Simulation summary

Q: What does r²SCAN give for orthorhombic CaLaAgSi3 [#69]?
A: The n(La 5d) per atom summed over filled states is 2.3, the centre of gravity of the occupied La 5d states with respect to the Fermi energy is -2.56 eV, the n(La 4f) per atom summed over filled states is 0.2, the centre of gravity of the occupied La 4f states with respect to the Fermi energy is -2.10 eV, the n(Ag 4d) per atom summed over filled states is 9.7 and the centre of gravity of the occupied Ag 4d states with respect to the Fermi energy is -5.96 eV.

Task: estimate the r2SCAN+rVV10 result for C12H10CoN6O6 [P21/c].
Answer: n(N 2p) per atom summed over filled states 3.1, centre of gravity of the occupied N 2p states with respect to the top of the valence band -5.49 eV, n(H 1s) per atom summed over filled states 0.5 and centre of gravity of the occupied H 1s states with respect to the top of the valence band -8.13 eV

Q: What does r²SCAN give for KNaCd3O4 [Cm]?
A: The n(K 3p) per atom summed over filled states is 6.0, the centre of gravity of the occupied K 3p states with respect to the top of the valence band is -12.75 eV, the n(Cd 4d) per atom summed over filled states is 9.9, the centre of gravity of the occupied Cd 4d states with respect to the top of the valence band is -6.73 eV, the n(O 2p) per atom summed over filled states is 5.3 and the centre of gravity of the occupied O 2p states with respect to the top of the valence band is -1.56 eV.

Q: What does r²SCAN give for Mg6Rh5In [Immm]?
A: The n(Rh 4d) per atom summed over filled states is 8.9, the centre of gravity of the occupied Rh 4d states with respect to the Fermi energy is -1.95 eV, the n(In 5s) per atom summed over filled states is 1.4, the centre of gravity of the occupied In 5s states with respect to the Fermi energy is -6.44 eV, the n(In 5p) per atom summed over filled states is 2.9 and the centre of gravity of the occupied In 5p states with respect to the Fermi energy is -3.14 eV.

Task: estimate the r²SCAN result for tetragonal Ca2IrGa12 [#123].
Answer: n(Ir 5d) per atom summed over filled states 8.1, centre of gravity of the occupied Ir 5d states with respect to the Fermi energy -2.89 eV, n(Ga 4s) per atom summed over filled states 1.1, centre of gravity of the occupied Ga 4s states with respect to the Fermi energy -6.69 eV, n(Ga 4p) per atom summed over filled states 2.2 and centre of gravity of the occupied Ga 4p states with respect to the Fermi energy -3.60 eV

Q: What does r²SCAN give for Ac2Ti2O7 [Cmc21]?
A: The n(Ac 6d) per atom summed over filled states is 1.0, the centre of gravity of the occupied Ac 6d states with respect to the top of the valence band is -2.50 eV, the n(Ac 5f) per atom summed over filled states is 0.4, the centre of gravity of the occupied Ac 5f states with respect to the top of the valence band is -1.82 eV, the n(Ti 3d) per atom summed over filled states is 2.0 and the centre of gravity of the occupied Ti 3d states with respect to the top of the valence band is -2.75 eV.

Task: estimate the r²SCAN result for SrAlIrO6 [P312].
Answer: n(Al 3p) per atom summed over filled states 0.6, centre of gravity of the occupied Al 3p states with respect to the Fermi energy -4.59 eV, n(Ir 5d) per atom summed over filled states 5.9, centre of gravity of the occupied Ir 5d states with respect to the Fermi energy -5.71 eV, n(O 2p) per atom summed over filled states 4.9 and centre of gravity of the occupied O 2p states with respect to the Fermi energy -3.12 eV

Task: estimate the r²SCAN result for tetragonal Mg2Au3Sn [#123].
Answer: n(Au 5d) per atom summed over filled states 9.8, centre of gravity of the occupied Au 5d states with respect to the Fermi energy -5.08 eV, n(Sn 5s) per atom summed over filled states 1.8, centre of gravity of the occupied Sn 5s states with respect to the Fermi energy -6.93 eV, n(Sn 5p) per atom summed over filled states 2.9 and centre of gravity of the occupied Sn 5p states with respect to the Fermi energy -3.80 eV

Q: What does r2SCAN+rVV10 give for triclinic CsAuI6 [#2]?
A: The n(Cs 5p) per atom summed over filled states is 6.0, the centre of gravity of the occupied Cs 5p states with respect to the top of the valence band is -7.58 eV, the n(Au 5d) per atom summed over filled states is 9.4, the centre of gravity of the occupied Au 5d states with respect to the top of the valence band is -4.30 eV, the n(I 5p) per atom summed over filled states is 5.2 and the centre of gravity of the occupied I 5p states with respect to the top of the valence band is -1.77 eV.

Task: estimate the r²SCAN result for orthorhombic Ba8InGa2 [#44].
Answer: n(Ga 4s) per atom summed over filled states 1.7, centre of gravity of the occupied Ga 4s states with respect to the Fermi energy -5.28 eV, n(Ga 4p) per atom summed over filled states 3.4 and centre of gravity of the occupied Ga 4p states with respect to the Fermi energy -0.72 eV

Task: estimate the r²SCAN result for hexagonal Ti4ZnGeN2 [#187].
Answer: n(Ti 3d) per atom summed over filled states 2.8, centre of gravity of the occupied Ti 3d states with respect to the Fermi energy -2.63 eV, n(Zn 3d) per atom summed over filled states 9.9, centre of gravity of the occupied Zn 3d states with respect to the Fermi energy -6.93 eV, n(Ge 4s) per atom summed over filled states 1.5 and centre of gravity of the occupied Ge 4s states with respect to the Fermi energy -9.10 eV

Q: What does r2SCAN+rVV10 give for Mg2In2Se5 [P-3m1]?
A: The n(In 5s) per atom summed over filled states is 1.0, the centre of gravity of the occupied In 5s states with respect to the top of the valence band is -6.29 eV, the n(In 5p) per atom summed over filled states is 1.6, the n(Se 4p) per atom summed over filled states is 4.9 and the centre of gravity of the occupied Se 4p states with respect to the top of the valence band is -2.19 eV.

Q: What does r2SCAN+U give for monoclinic La4Ti5Si4O22 [#12]?
A: The n(La 5d) per atom summed over filled states is 1.1, the centre of gravity of the occupied La 5d states with respect to the top of the valence band is -5.92 eV, the n(La 4f) per atom summed over filled states is 0.2, the centre of gravity of the occupied La 4f states with respect to the top of the valence band is -4.86 eV, the n(Ti 3d) per atom summed over filled states is 2.1 and the centre of gravity of the occupied Ti 3d states with respect to the top of the valence band is -4.28 eV.

Task: estimate the r2SCAN+U result for CsCuScF6 [Imma].
Answer: n(F 2p) per atom summed over filled states 5.7 and centre of gravity of the occupied F 2p states with respect to the top of the valence band -3.04 eV

Q: What does r²SCAN give for tetragonal Hf3Pd4In [#123]?
A: The n(In 5p) per atom summed over filled states is 2.5 and the centre of gravity of the occupied In 5p states with respect to the Fermi energy is -3.22 eV.

Task: estimate the r2SCAN+rVV10 result for monoclinic BiGaTe3 [#11].
Answer: n(Bi 6s) per atom summed over filled states 2.0, centre of gravity of the occupied Bi 6s states with respect to the top of the valence band -10.93 eV, n(Bi 6p) per atom summed over filled states 2.6, n(Ga 4s) per atom summed over filled states 1.2, centre of gravity of the occupied Ga 4s states with respect to the top of the valence band -7.21 eV and n(Ga 4p) per atom summed over filled states 1.9

Task: estimate the r2SCAN+rVV10 result for tetragonal RbGdTe4 [#125].
Answer: n(Rb 4p) per atom summed over filled states 6.0, centre of gravity of the occupied Rb 4p states with respect to the top of the valence band -11.81 eV, n(Gd 5d) per atom summed over filled states 2.0, n(Gd 4f) per atom summed over filled states 7.1, centre of gravity of the occupied Gd 4f states with respect to the top of the valence band -5.81 eV and n(Te 5s) per atom summed over filled states 1.8

Task: estimate the r²SCAN result for Fe6GeSi [P4/mmm].
Answer: n(Si 3p) per atom summed over filled states 3.3 and centre of gravity of the occupied Si 3p states with respect to the Fermi energy -4.76 eV

Q: What does r2SCAN+rVV10 give for YbZn2Sb2 [P-3m1]?
A: The n(Yb 5d) per atom summed over filled states is 1.9, the n(Yb 4f) per atom summed over filled states is 13.9, the centre of gravity of the occupied Yb 4f states with respect to the Fermi energy is -0.29 eV, the n(Zn 3d) per atom summed over filled states is 10, the centre of gravity of the occupied Zn 3d states with respect to the Fermi energy is -8.11 eV and the n(Sb 5s) per atom summed over filled states is 1.6.

Q: What does r²SCAN give for tetragonal La2AgCuO2Te2 [#115]?
A: The n(Ag 4d) per atom summed over filled states is 9.9, the centre of gravity of the occupied Ag 4d states with respect to the top of the valence band is -4.60 eV, the n(La 5d) per atom summed over filled states is 1.4, the centre of gravity of the occupied La 5d states with respect to the top of the valence band is -4.08 eV, the n(La 4f) per atom summed over filled states is 0.2 and the centre of gravity of the occupied La 4f states with respect to the top of the valence band is -3.12 eV.

Q: What does r²SCAN give for La2Co2Zn [C2/c]?
A: The n(Zn 3d) per atom summed over filled states is 9.9 and the centre of gravity of the occupied Zn 3d states with respect to the Fermi energy is -7.12 eV.

Q: What does r2SCAN+rVV10 give for C5H16ClN2O4PPd [P-1]?
A: The n(Cl 3p) per atom summed over filled states is 5.5 and the centre of gravity of the occupied Cl 3p states with respect to the top of the valence band is -2.33 eV.

Q: What does r²SCAN give for tetragonal Sc6CoCu [#139]?
A: The n(Sc 3d) per atom summed over filled states is 1.9, the centre of gravity of the occupied Sc 3d states with respect to the Fermi energy is -1.22 eV, the n(Co 3d) per atom summed over filled states is 7.9, the centre of gravity of the occupied Co 3d states with respect to the Fermi energy is -2.02 eV, the n(Cu 3d) per atom summed over filled states is 9.7 and the centre of gravity of the occupied Cu 3d states with respect to the Fermi energy is -3.49 eV.

Task: estimate the r2SCAN+U result for monoclinic BaCoPuO5 [#15].
Answer: n(Ba 5p) per atom summed over filled states 5.9, centre of gravity of the occupied Ba 5p states with respect to the top of the valence band -10.96 eV, n(Co 3d) per atom summed over filled states 7.1, centre of gravity of the occupied Co 3d states with respect to the top of the valence band -2.89 eV, n(Pu 6d) per atom summed over filled states 1.6 and centre of gravity of the occupied Pu 6d states with respect to the top of the valence band -3.75 eV